DFT results

With SCAN, we obtain for YAP (yttrium monoaluminate) a net magnetization of 0.0 Bohr magnetons per atom.
Calculations on Pd₆AsS (P2₁/c, no. 14) with HSE yield a net magnetization of 0.0 Bohr magnetons per atom.
Calculations on Dy₂Mg₂NiCuBi₄ (R3m, no. 160) with HSE06+D3 (remark: 4f moments left out) yield a net magnetization of 0.0 Bohr magnetons per atom.
Calculations on Cs6Pb5AuBr18 (P-1) with r2SCAN+rVV10 (remark: the magnetic order is undecided) yield a net magnetization of 0.0 Bohr magnetons per atom.
With r²SCAN, we obtain for LuY₂PtC (C2/m, no. 12) (remark: the magnetic order is undecided) a net magnetization of 0.0 Bohr magnetons per atom.
With r²SCAN, we obtain for GdPaZr₄O₁₂ (C2/m, no. 12) (remark: the magnetic order is undecided) a net magnetization of 0.4 Bohr magnetons per atom.
With r²SCAN, we obtain for LiTa₂N₃ (Pmmn, no. 59) a net magnetization of 0.0 Bohr magnetons per atom.
Calculations on TlI-type tin(II) sulfide with r2SCAN+rVV10 yield a net magnetization of 0.0 Bohr magnetons per atom.
With r2SCANh, we obtain for Sr16Bi7PdPtSc7O48 (P1) a net magnetization of 0.0 Bohr magnetons per atom.
With r²SCAN, we obtain for Fe₂GeB₂ (Cmmm, no. 65) a net magnetization of 0.7 Bohr magnetons per atom.
With r2SCAN+rVV10, we obtain for NbPS (Immm, no. 71) a net magnetization of 0.0 Bohr magnetons per atom.
With r²SCAN, we obtain for BaLuAuSe₃ (Cmcm, no. 63) a net magnetization of 0.0 Bohr magnetons per atom.
With r²SCAN, we obtain for SmCoGe2 (Cmcm) (remark: 4f moments left out) a net magnetization of 0.0 Bohr magnetons per atom.
With r²SCAN, we obtain for Mo₆Ni₃GaN₂ (P2₁, no. 4) a net magnetization of 0.0 Bohr magnetons per atom.
With HSE06+D3, we obtain for BaIn2SiTeS5 (P31) a net magnetization of 0.0 Bohr magnetons per atom.
With r2SCAN+rVV10, we obtain for In₂TeSe₄ (I4/m, no. 87) a net magnetization of 0.0 Bohr magnetons per atom.
Calculations on KBaMg₂AgAs₃ (P6₃mc, no. 186) with GGA-PBEsol yield a net magnetization of 0.0 Bohr magnetons per atom.
With r2SCAN+U, we obtain for MnV₂O₇ (P2₁, no. 4) a net magnetization of 0.0 Bohr magnetons per atom.
With r2SCAN+rVV10, we obtain for Na₇O₃(OH) (P4/nmm, no. 129) a net magnetization of 0.0 Bohr magnetons per atom.
With r²SCAN, we obtain for barium hexafluoroplumbate(IV) (R-3, no. 148) a net magnetization of 0.0 Bohr magnetons per atom.
Calculations on Ba6Bi2Mg2Te5 (R-3m) with r2SCAN+rVV10 yield a net magnetization of 0.0 Bohr magnetons per atom.
Calculations on K₂HfO₂(O₂) (C2/c, no. 15) with r²SCAN yield a net magnetization of 0.0 Bohr magnetons per atom.
Calculations on Ti₇In₂Ga₂B₈ (P-3m1, no. 164) with r²SCAN yield a net magnetization of 0.0 Bohr magnetons per atom.
Calculations on InSbSe₂ (R-3m, no. 166) with r2SCAN+rVV10 yield a net magnetization of 0.0 Bohr magnetons per atom.
With r²SCAN, we obtain for TiWMnCo₃Ge₃ (Pmn2₁, no. 31) (remark: the magnetic order is undecided) a net magnetization of 0.2 Bohr magnetons per atom.
Calculations on Cs2InBTe5 (P-1) with r2SCAN+rVV10 yield a net magnetization of 0.0 Bohr magnetons per atom.
Calculations on Ba2Ac2GeSe2S (Pmma) with r²SCAN yield a net magnetization of 0.0 Bohr magnetons per atom.
With r2SCAN+rVV10, we obtain for KGdAc2O4I2 (P4/mmm) (remark: the magnetic order is undecided) a net magnetization of 0.7 Bohr magnetons per atom.
Calculations on Ir2Ge3 (P63/mmc) with r²SCAN yield a net magnetization of 0.0 Bohr magnetons per atom.
Calculations on K₂MgIr₈Al₅Ge₂ (I4/mmm, no. 139) with r2SCAN+rVV10 yield a net magnetization of 0.0 Bohr magnetons per atom.
With r²SCAN, we obtain for LiBeAlSi₃As₆ (P2₁, no. 4) a net magnetization of 0.0 Bohr magnetons per atom.
With r2SCAN+rVV10, we obtain for BiInSe₃ (R3m, no. 160) a net magnetization of 0.0 Bohr magnetons per atom.